formula & space group & system & functional & remark & result \\
\hline
amorphous indium gallium zinc oxide with an atomic ratio of In:Ga:Zn = 3:1:1 & - & O atom (bonded to 3 In and 1 Ga; 2.52 Å from the defect) at interstitial H (charge +1; as a hydroxyl; nearest metals In at 2.5 Å, Ga at 2.6 Å, In at 2.7 Å, In at 2.7 Å and In at 2.8 Å) & r2SCAN meta-GGA & such values missed their lab check; a learned potential made the glass & nuclear quadrupole coupling constant C_Q of ¹⁷O -3.06 MHz; EFG asymmetry parameter η 0.41 \\
amorphous Ga-Zn mixed oxide with a molar Ga-to-Zn ratio of 2:1 & - & O atom (bonded to 2 Ga and 1 Zn at 1.87 to 1.93 Å), defect-free, melt-quenched sample 1 & r²SCAN with semicore states & such values missed their lab check; a learned potential made the glass & nuclear quadrupole coupling constant C_Q of ¹⁷O 5.18 MHz \\
amorphous Ga2O3 & - & O atom (bonded to 3 Ga; 3.62 Å from the defect) at an O vacancy holding one H (charge -1; as H on metal; the missing O was bonded to 3 Ga; nearest metals Ga at 1.1 Å, Ga at 1.6 Å, Ga at 2.5 Å, Ga at 3.1 Å and Ga at 3.4 Å) & HSE06 on r²SCAN geometries & such values missed their lab check; a learned potential made the glass; metals trap two of the electrons, and in HSE06 such forms are almost never as stable as charge +1 & nuclear quadrupole coupling constant C_Q of ¹⁷O 6.15 MHz \\
(111) slab in vacuum with 5 cation layers cleaved from bulk cubic HfO$_2$ (space group P-43m) & - & with 4 adsorbed H$_2$O per face in a 44 Å² surface unit cell & PBEsol on r²SCAN+rVV10 geometries & not checked against measurements & E$_{rel}$ of the parent crystal (reference: bulk monoclinic P21/c) 155.8 meV per cation \\
Si0.5Ge0.5(100)-(2×1), with one F on each dimer atom & - & etch step (*Ge)(*GeF)(*Si)SiF + F2(g) → (*Ge)(*Si)SiF2 + *GeF2 (F2 breaking the Si-Ge dimer bond), at a site where one Si atom starts bonded to F at 1.59, Si at 2.36, Ge at 2.39, Ge at 2.47 Å, 1.22 nm² cell & r²SCAN+rVV10 & one random arrangement of the alloy & d(Si–F) of the new bond in the product 1.59 Å; d(Ge–F) of the new bond in the product 1.72 Å \\
reduced-density amorphous InGaZnO$_4$ (ρ = 5.53 g cm⁻³) & - & nearest metal to an H on metal at an O vacancy holding one H (charge -1; with two electrons trapped on metals) & LAK on r²SCAN geometries & such values missed their lab check; a learned potential made the glass; some sites may ionize in a larger cell; some sites aren't minima in HSE06; some sites include a lasting rearrangement of the glass; most sites are probably less stable than at charge +1 & mean abs(C_Q) of ⁷¹Ga for 14 sites with Ga as that atom 20.0 MHz; absolute ⁷¹Ga C_Q (lowest of 14 sites where that metal is Ga) 10.9 MHz; largest absolute ⁷¹Ga NQCC (C_Q) across 14 sites where that atom is Ga 33.6 MHz; SD (1σ) of absolute ⁷¹Ga C_Q values (14 Ga sites) 6.2 MHz \\
H-passivated Si(111) surface with one H per top-layer Si & - & ordered monolayer of the alkene C4H8 (Si-H* + R-CH=CH2 → Si-CH2CH2R*, R = ethyl), 3.91 × 10¹⁴ molecules/cm², 2 per cell & rev-vdW-DF2 & - & average number of bonds to the surface 1 per molecule; mean C_ads–Si_surf bond length 1.92 Å \\
Cl on O's site in amorphous Ga-Zn oxide (Ga:Zn = 1:1) & - & at an O site originally bonded to Ga at 1.83 Å, Ga at 1.88 Å, Zn at 1.99 Å & HISS & a learned potential made the glass; not checked against measurements; one site in one model; includes a lasting rearrangement of the glass & reaction energy ΔE for V_O (charge 0) + ½Cl$_2$ → filled site (charge +1) with E$_F$ at the conduction band minimum (negative if favourable) -1.53 eV; reaction energy ΔE for V_O (charge +2) + ½Cl$_2$ → filled site (charge +1) with E$_F$ at the conduction band minimum (negative if favourable) -3.48 eV \\
reaction O2* → 2 O* on Ir(111) precovered with 1.2 (MeCp) per nm² & - & lateral cell area: 1.61 nm² & r²SCAN+rVV10//rev-vdW-DF2 & the same calculation in rev-vdW-DF2 missed its lab check on clean surfaces' barriers; any barrier to entering the layer is left out & transition-state energy referenced to the vapour-phase reactant -1.52 eV \\
α-cristobalite SiO2(101) with 4.9 single silanols per nm² & - & reaction O-Hf(C5H5)(NMe2)2* + H2 → O-HfH(C5H5)(NMe2)* + HNMe2 (co-reactant's ligand exchange; following O-H* + HfCp(NMe2)3 → O-Hf(C5H5)(NMe2)2* + HNMe2; the grafted Hf is bonded to one O of the surface), 1.63 nm² cell & transition-state theory on r²SCAN+rVV10 & this method missed its lab check on barriers; a lower path may exist & log10(rate/s⁻¹) per free site from the gas at 1 Torr, 100 °C -10.2; log10(rate/s⁻¹) per free site from the gas at 1 Torr, 200 °C -7.2; log10(rate/s⁻¹) per free site from the gas at 1 Torr, 300 °C -5.3; log10(rate/s⁻¹) per free site from the gas at 1 Torr, 400 °C -3.9 \\
ring-opening reaction of cyclo[C(O)CCHCHCH]* to adsorbed CHCHCHCCO over Cu(111) & - & - & rev-vdW-DF2 & - & d$_{TS}$(C–C) of the breaking bond 2.10 Å; magnitude of the imaginary frequency at the transition state in the rigid-slab approximation 306 cm-1; net Bader charge on the adsorbate in the activated complex -0.79 e; zero-point energy correction to the forward activation energy -0.09 eV \\
4H-SiC & - & Mg at the Si position next to the C vacancy, hk configuration, C(h) and Si(k) sites, total magnetic moment 0 μ_B for q = 0 and 1 μ_B for q = -1 & HISS & such values missed their lab check & Franck–Condon energy E$_{FC}$ in final charge state 0, from the ground-state geometry of initial charge state -1 0.54 eV; Huang–Rhys factor S for relaxation in charge state 0 from the geometry of charge state -1 11; effective phonon energy at charge 0, 0/-1 configuration coordinate 43 meV; Franck–Condon energy E$_{FC}$ in final charge state -1, from the ground-state geometry of initial charge state 0 0.49 eV; Huang–Rhys factor S for relaxation in charge state -1 from the geometry of charge state 0 10; effective phonon energy at charge -1, 0/-1 configuration coordinate 41 meV \\
polar orthorhombic ZrO$_2$ (space group 29) with a cation-site Ti fraction of 25% & - & zero external stress, random alloy modelled by one Zr$_{24}$Ti$_8$O$_{64}$ SQS & DFT (PBEsol) & - & tr(ε^S)/3 (static, relative) 37.2; static dielectric constant along the long a axis at fixed strain 28.3; b-axis static k value at fixed strain 43.6; static dielectric tensor component ε$_{33}$ at fixed strain, with 3 along the polar axis c 39.6 \\
gaseous MoO(OH) & - & name: hydroxooxomolybdenum & ωB97M-V//ωB97X-D3(BJ) & - & ground state multiplicity M 4 \\
gas-phase dissociative ionization e⁻ + InMe3(PH3) → InMe2(PH3) + CH3⁺ + 2 e⁻ & - & - & PBE0-D3(BJ)//ωB97X-D3(BJ) & not checked against measurements & thermochemical reaction threshold ΔE(0 K) 12.65 eV \\
thermal ALD cycle MoF$_6$ / purge / CH$_3$OH / purge for Mo on Mo(110) & - & doses: 10 Pa for 2 s then 100 Pa for 10 s, with 5 s purges & a mean-field microkinetic model on optB88-vdW//rev-vdW-DF2 (worse than guessing on published processes) & this model missed its lab check; saturation is unsure, as dense layers rebuild the surface; no growth of Mo, with solid C favoured; that may be false, as this functional puts deposition too far uphill; not yet steady & net Mo growth per cycle at 400 °C 0.073 atoms/nm² \\
gas-phase dissociative electron attachment e⁻ + SiH2(NMe3) → SiH2⁻ + NMe3 & - & - & B2GP-PLYP-D3(BJ)//ωB97X-D3(BJ) & not checked against measurements & thermochemical reaction threshold ΔE(0 K) 0.39 eV \\
gas-phase dissociation InEt(hmds) → In(hmds) + C2H5 & - & hmds: bis(trimethylsilyl)amido & r²SCAN-D4//ωB97X-D3(BJ) & not checked against measurements & bond dissociation energy at 0 K 0.49 eV \\
clean TiN (100) facet & - & reaction pyrrole → NC4H4* + H* (by N-H scission, with the H going to the surface's N), at a gas pressure of 10 Pa, in a 1.16 nm² simulation cell & transition-state theory on r²SCAN+rVV10 & this method missed its lab check on sticking probabilities; the product can fall back, so it assumes a further step that takes 1 s & log10 of the net rate per site in s⁻¹ at 150 °C, ignoring competing reactions -5.8; log10 of the net rate per site in s⁻¹ at 250 °C, ignoring competing reactions -7.1; log10 of the net rate per site in s⁻¹ at 350 °C, ignoring competing reactions -8.0; log10 of the net rate per site in s⁻¹ at 450 °C, ignoring competing reactions -8.5 \\
amorphous Al2O3 with 7.2 OH per nm² & - & C atom (bonded to H, C and N; 1.0 Å above the adsorbate-free surface's top heavy atom) of intact adsorbed imidazole, coverage 0.90 per nm² & r²SCAN on r²SCAN+rVV10 geometries & one small patch, and a learned potential made the glass; the surface is metastable, as it has a lower form & ground-state q$_{Bader}$(C) 0.46 e; Bader charge on core-ionised C, counting the hole's positive charge -0.76 e; Bader electrons gained by the adsorbate upon core-hole creation (overestimates the charge transfer) 0.09 \\
indium nitride InN & P6$_3$mc & cubic stacking inclusion, four layers thick, on (0001), both interfaces combined, period 57 Å & r2SCAN meta-GGA & not checked against measurements; a shift away from the gap comes only from the repetition & calculated bandgap narrowing 0.080 eV; ΔE$_{VBM}$ (E$_{VBM}$ minus that of the perfect crystal) 0.090 eV; ΔE$_c$ relative to the perfect crystal (positive = higher in energy) 0.010 eV \\
the reaction Ru(cymene)(chd)(g) + 5 HCHO(g) → Ru(s) + 8 C2H2(g) + 5 CO(g) + 8 H2(g) & - & chd: 1,3-cyclohexadiene, cymene: p-cymene & CCSD(T) with measured sublimation enthalpies & - & ΔH(298 K) of reaction 17.72 eV \\
NiAl & Pm-3m & free-standing 3.06 nm thick (111) film, 37 atomic layers, both faces Al-terminated & RPBE on rescaled r²SCAN geometries & this method missed its lab check on elements' work functions & work function Φ 4.25 eV \\
splitting of surface-bound CH$_2$OH into surface-bound CHOH and one hydrogen adatom on the (001) face of beta-Mo$_2$N terminated by molybdenum and nitrogen & - & - & rev-vdW-DF2 & not checked against measurements; the program warned about an electronic state & energy of reaction with all species adsorbed separately 0.07 eV \\
near-interface Ga dangling bond with three N back-bonds at SiO$_2$ on both polar faces of GaN & - & 0.7 Å into the GaN from interface 1, the Ga face, (0001), of GaN against SiO2, total charge 0, reaction: Ga-H + H′2 → Ga-H′ + HH′ & RPBE & one path at one site in one model; an end point may not be fully relaxed; more than one step, with one saddle converged; not checked against measurements & energy of the transition state with respect to a lone neutral passivated site and a free H$_2$ molecule 1.50 eV \\
elementary step Al(CH$_3$)$_3$Cl(ads) + Cu(ads) → Al(CH$_3$)$_2$Cl(ads) + Cu(CH$_3$)(ads) on θ-CuAl$_2$(001) with Al termination & - & - & harmonic transition-state theory on RPBE//rev-vdW-DF2 & the surface itself rearranges; the saddle is only one stage's, and another may be higher; DFT didn't follow the whole path & log10(k$_f$/s⁻¹) at 200 °C, per site at unit coverages 10.4; log10(k$_f$/s⁻¹) at 300 °C, per site at unit coverages 10.9; log10(k$_f$/s⁻¹) at 400 °C, per site at unit coverages 11.3 \\
SiI$_3$⁺ + I + 2e⁻ channel in electron ionization of gaseous SiI$_4$ & - & - & r²SCAN-D4//ωB97X-D3(BJ) & not checked against measurements & thermochemical reaction threshold ΔE(0 K) 9.96 eV \\
amorphous indium gallium zinc oxide with an atomic ratio of In:Ga:Zn = 5:1:6 & - & O atom (bonded to 2 In and 2 Zn; 3.16 Å from the defect) at an O vacancy holding one H (charge +1; as H on metal; the missing O was bonded to 1 In and 3 Zn; nearest metals Zn at 1.8 Å, In at 2.1 Å, Zn at 2.4 Å, Zn at 2.4 Å and In at 3.6 Å) & r2SCAN meta-GGA & not checked against measurements; a learned potential made the glass; without the cell's charged background, about 0.2 eV higher per unit of positive charge; with the core hole its sign may differ & initial-state O 1s core-level binding energy shift relative to the O average in the defect-free film -0.24 eV; initial-state oxygen 1s core-electron binding energy minus that of the same atom without the defect 0.03 eV \\
gas-phase dissociative electron attachment e⁻ + GaMe2(NEt2) → GaMe2 + NEt2⁻ & - & - & r²SCAN-D4//ωB97X-D3(BJ) & not checked against measurements & thermochemical reaction threshold ΔE(0 K) 2.53 eV \\
monoclinic ZrO$_2$ & - & Cu at the Zr position, charge -2, spin 1/2, about C1 symmetry, nucleus: O with 1 Cu at 1.91 Å and 2 Zr at 1.99 to 2.11 Å, 1.91 Å from the atom with the most spin & HSE06 hybrid DFT & - & ¹⁷O A-tensor eigenvalue of smallest magnitude -32.5 MHz; ¹⁷O HFC principal value A$_{ii}$ (second largest in magnitude) -32.7 MHz; principal component of A(¹⁷O) with the largest absolute value -62.9 MHz; A$_{iso}$^core(¹⁷O) 7.47 MHz \\
an isolated pair of neutral Ar and Bi atoms & - & lowest electronic state found, classical scattering by the repulsive part of the potential, Bi striking Ar at rest, by laboratory energy & scalar-relativistic r²SCAN & not checked against measurements & nuclear stopping cross-section ε$_n$ at an incident energy of 623 eV 852 eV Å²; nuclear stopping cross-section ε$_n$ at an incident energy of 1869 eV 1530 eV Å²; nuclear stopping cross-section ε$_n$ at an incident energy of 6231 eV 2670 eV Å²; nuclear stopping cross-section ε$_n$ at an incident energy of 18694 eV 4080 eV Å² \\
amorphous In-Ga-Zn oxide (In:Ga:Zn = 10:1:1) & - & O atom (bonded to 4 In; 3.55 Å from the defect) at an O vacancy (charge +2; the missing O was bonded to 3 In; nearest metals In at 1.7 Å, In at 2.3 Å, In at 2.4 Å, In at 3.1 Å and In at 3.3 Å) & HSE06 on r²SCAN geometries & such values missed their lab check; a learned potential made the glass; includes a lasting rearrangement of the glass & nuclear quadrupole coupling constant C_Q of ¹⁷O 0.76 MHz \\